formula	symmetry	functional	largest ω_LO among the polar modes [1/cm]
Ba2CaIn2O6	I4/mmm	r2SCAN	669
rhombohedral Ga4ZnAs4S	R3m	r2SCAN	360
monoclinic MoMgCa2O6	C2/m	r2SCAN	796
hexagonal Sr7H12Br2	P-6	r2SCAN	1064
orthorhombic InLa3Se6	Cmc21	r2SCAN and r2SCAN+rVV10	238
orthorhombic NbInBa4O8	Cmmm	r2SCAN	667
rhombohedral GeP2S6	R3	r2SCAN and r2SCAN+rVV10	587
Sr2MgBiP	Cmc21	r2SCAN and r2SCAN+rVV10	298